compound, symmetry, system, functional, remark, result
β-Si₃N₄(0001) covered with NH₂ (6.0 nm⁻²) and NH (6.0 nm⁻²), -, "band of the scissor of NH2 bonded to Hf (mixed with the scissor of NH2 bonded to Hf and Si; 2 modes per cell) at the reacting site after the step N-HfCl(NH2)2* + NH3 → N-Hf(NH2)3* + HCl (earlier: HfCl4 binds at N-H and loses Cl as HCl, then NH3 replaces the grafted group's Cl with NH2, releasing HCl (twice)), A_cell = 1.5 nm²", rev-vdW-DF2, such values missed their lab check in r2SCAN+rVV10; the product may have lower forms, intensity-weighted centroid of the harmonic frequencies 1494 cm^-1
"hydroxylated monoclinic HfO2(-111), with 2.3 terminal OH and 2.3 bridging OH per nm²", -, "loss peak (mostly the O-H stretch of hydrogen-bonded OH bonded to two Hf) in the infrared difference spectrum (after less before, reacting groups only, field normal to the surface, 20 cm-1 line width) of the step O-H* + MoF6 → O-MoF5* + HF, 1.3 nm² cell", r²SCAN+rVV10, "such values missed their lab check in r2SCAN+rVV10; other bonds also changed, which the equation doesn't show; the product may have lower forms", ν̃_harm 3113 cm^-1
(2×1)-reconstructed Si₀.₅Ge₀.₅(001) surface terminated with hydrogen except at the reaction site, -, "band of the symmetric Ge-H stretch of GeH3 bonded to Si (2 modes per cell) at the reacting site after the step Ge2H6(g) → GeH3* + GeH3* (at the two atoms of one dimer (bare Si and bare Si)), A_cell = 2.5 nm²", DFT (PBEsol), the product may have lower forms, intensity-weighted centroid of the harmonic frequencies 2056 cm^-1
otherwise H-terminated Si(110), -, "band of the Si-Si stretch of SiH2 bonded to two Si (mixed with the Si-Si stretch of SiH3 bonded to Si; one mode per cell) at the reacting site before the step Si2H5* → SiH* + SiH4(g) (at two bonded surface atoms (Si-Si2H5 and Si-H)), A_cell = 1.3 nm²", r²SCAN+rVV10, "less sure, as it couples to atoms that were held", ν̃_harm 460 cm^-1
a-InGaZnO₄ surface at a coverage of 6.9 OH/nm², -, "band of the C-C stretch of CH3 bonded to C (mixed with the rock of CH3 bonded to C; skeletal bend at C bonded to three C and N; the highest in wavenumber of 3 such; 2 modes per cell) at the reacting site before the step O-H* + O-SiH2(NHtBu)* → (O)2SiH2* + tBuNH2 (earlier: SiH2(NHtBu)2 binds at O-H and loses NHtBu as tBuNH2), A_cell = 1.2 nm²", DFT (PBEsol), "such values missed their lab check in r2SCAN+rVV10; one small patch, and a learned potential made the glass", intensity-weighted centroid of the harmonic frequencies 1226 cm^-1
"Ru(0001), with a quarter layer of O in hcp hollows (2×2)", -, "band of the antisymmetric deformation of CH3 bonded to C (the higher in wavenumber of 2 such; 3 modes per cell) at the reacting site after the step ZnEt2 → ZnEt* + Et*, 1.0 nm² cell", DFT (PBEsol), such values missed their lab check in r2SCAN+rVV10; the product may have lower forms, intensity-weighted centroid of the harmonic frequencies 1429 cm^-1
2H-MoS₂, #194, "(N_{S} + V_{S}) complex, 2H polytype, at the measured lattice, charge -1, C3v symmetry, local vibrational mode: the 2nd highest of 2", DFT (PBEsol), may lie within the host's longitudinal optical band, ν_harm 478 cm^-1
wurtzite GaN, #186, "(B_{Ga} + Mn_{Ga}) complex, charge +2, Cs symmetry, local vibrational mode: the 6th highest of 8 found about its light atoms, in a phonon gap", r2SCAN meta-GGA, "its lab check passed, but had no case like this", ν_harm 435 cm^-1; mode wavenumber in the harmonic approximation (defect B as B-10 rather than B-11) 440 cm^-1
(101) surface of α-cristobalite SiO₂ with 4.9 Q³ silanols/nm², -, "band of the O-H stretch of weakly hydrogen-bonded OH bonded to Si (one mode per cell) at the reacting site after the step O-H* + Si(nPr)(OMe)3 → O-Si(OMe)3* + C3H8, A_cell = 1.6 nm²", rev-vdW-DF2, such values missed their lab check in r2SCAN+rVV10; the product may have lower forms, ν̃_harm 3573 cm^-1
cuprite (Cu₂O), -, "(Cl_{O} + Hᵢ) complex, charge -2, C1 symmetry, local vibrational mode: the 2nd highest of 3, mainly a stretch of Cu-H", r2SCAN meta-GGA, the structure may be metastable in r2SCAN, ν_harm 1157 cm^-1; harmonic LVM frequency ω after D-for-H substitution at the defect 828 cm^-1
ordered Hf₀.₅Zr₀.₅O₂, #7, "(Al_{Zr} + N_{O}) complex, polar orthorhombic phase, Hf and Zr in alternate (001) planes, charge +3, at a 3-fold site of O, C1 symmetry, local vibrational mode: the highest of 2", HSE06 at r²SCAN's lattice, "its lab check passed, but had no case like this", ν_harm 1237 cm^-1
hydroxylated (001)-oriented monoclinic ZrO₂ surface with 7.5 × 10¹⁴ bridging OH/cm², -, "loss peak (mostly the bend of OH bonded to two Zr) in the infrared difference spectrum (after less before, reacting groups only, field normal to the surface, 20 cm-1 line width) of the step O-H* + HfCl4 → O-HfCl3* + HCl, A_cell = 1.1 nm²", r²SCAN+rVV10, such values missed their lab check in r2SCAN+rVV10; the product may have lower forms, ν̃_harm 1034 cm^-1